Task: estimate the HSE06 result for near-interfacial V_O in an amorphous SiO₂/InGaZnO₄ bilayer, both layers amorphous (within non-crystalline SiO₂, 1.6 Å from interface no. 1) (remark: one site in one model; a metastable level; a nearby site is lower; a lower state of another sort isn't counted; this method missed its lab check).
Answer: trap energy ET − EV for the +1/0 transition, with respect to the a-InGaZnO₄ valence band 1.32 eV